Calculated properties

When the point defect Rh_Mo in 3R-moly disulfide (space group #160) is calculated with r²SCAN+rVV10 with HSE06 band edges (remark: a charge may not be stable), the lowest stable charge is -2 e.
When the reaction O(surface) + F2(g) → 2 F(surface) + 1/2 O2(g) on pre-fluorinated wurtzite ZnO(10-10) (rearranged, F-bearing) that has lost 0.7 O/nm² and gained 2 F in place of each lost atom (1.34 nm² supercell) is calculated with HSE06//r²SCAN+rVV10 (remark: not checked against measurements), the mean reaction energy (from zero up to this coverage) is -3.85 eV.
We ran r²SCAN on r²SCAN+rVV10 geometries on one He atom in Ta3N5 in non-crystalline form (at one cell's bottleneck, in a ring of 5 Ta and 5 N atoms, centred 1.65 Å from the nearest atom of the undisturbed glass, closest contact He to Ta 2.02 Å) (remark: not checked against measurements; a learned potential made the glass; bonds of the glass change) and found that its barrier to permeation (highest point of the easiest path through the glass, relative to the free gas) is 1.81 eV and its barrier to diffusion (highest point of the easiest path through the glass, relative to the lowest site) is 1.62 eV.
When an ordered monolayer of the alkyne C10H18 (R-C≡CH → RCC* + ½ H2, R = octyl) on bare Ir(111) (4.49 molecules per nm², 2 per cell) is calculated with r²SCAN+rVV10 on rev-vdW-DF2 geometries (remark: not checked against measurements; a thicker slab probably binds a little more strongly), the reaction energy per molecule (from the uncoated surface and the gas, negative if favourable) is -2.50 eV.
When a C atom (in C3H9Si; bonded to 3 H and Si; one of 3 alike) of reacted SiMe3Cl (split into C3H10OSi (with OH from the slab, with no bond to the surface) and Cl (on Ga)) on GaN(0001) slab with a mixed top termination of 75% Ga–OH and 25% Ga–H2O (coverage = 0.95/nm2) is calculated with r²SCAN ΔSCF on r²SCAN+rVV10 geometries (remark: not checked against measurements; the slab has an unscreened polarization field; the surface is metastable, as it has a lower form; other products may be lower), the core-level C 1s binding-energy shift (relative to C bonded to 3 H and Si in gaseous SiMe3Cl) is -0.97 eV, the initial-state part of the C 1s shift (relative to C bonded to 3 H and Si in gaseous SiMe3Cl) is -0.11 eV and the final-state (screening) part of the C 1s shift (relative to C bonded to 3 H and Si in gaseous SiMe3Cl) is -0.86 eV.
We ran rev-vdW-DF2 on *AlCl2 → *AlCl + *Cl on the Al/Ru-terminated RuAl(110) facet and found that its Al-Cl distance in the transition state (breaking bond) is 2.61 Å, its magnitude of the transition state's imaginary frequency (rigid slab) is 66 cm-1, its net Bader charge on the adsorbate in the transition state is 0.32 e and its zero-point correction to the forward barrier is -0.01 eV.
We ran RPBE on rescaled r²SCAN geometries on I at a vacancy trap on the Hf sublattice of hafnium(III) nitride (space group #225) (6 N and 12 Hf around the iodine atom) (remark: not checked against measurements; the lowest interstitial has a host atom off its site, which may take a high barrier to reach; the small cell strains the interstitial, raising its energy) and found that its binding energy of interstitial I to the vacancy (positive if they attract, without zero-point energy) is 6.31 eV and its binding energy of interstitial I to the vacancy (positive if they attract, with zero-point energy from r2SCAN) is 6.33 eV.
When the band of the symmetric Ru-O stretch of O bonded to C and three Ru (mixed with the motion of the slab's own bonds; skeletal bend at Ru bonded to O and 9 Ru; one mode per cell) at the reacting site before the step OMe* → O* + CH3* (earlier: OMe is adsorbed alone) on bare Ru(0001) surface (1.0 nm² surface cell) is calculated with r²SCAN+rVV10, the mean length of the stretching bonds is 2.148 Å, the Cartesian force constant between the bond's two atoms (along the bond) is 5.2 eV/Å² and the share of the named motion in the band is 59 %.